Simulation summary

According to HSE06-D3(BJ)//r²SCAN+rVV10, the reaction Al(CH3)3(g) → Al(CH3)2* + CH3* (dissociative adsorption; the two halves go to neighbouring atoms of two dimers in one row) at whichever two nearby dimer atoms give the lowest path (bare Si and bare Si) on adsorbate-free Si(001)-(2 × 1) (2.36 nm² surface cell) (remark: its k-points omit Γ, so the gap may be too wide) has a computed gap of the thin slab with its surface states (before the step) of 0.94 eV, a highest occupied level of the slab (before the step, relative to vacuum) of -5.50 eV and a lowest unoccupied level of the slab (before the step, relative to vacuum) of -4.56 eV.